First-principles data

MnIr₃ in Cmmm, #65 / DFT (r2SCAN) / theoretical band gap: 0.0 eV
RbBiBr4 in C2/c / hybrid DFT (HSE06) / theoretical band gap: 4.1 eV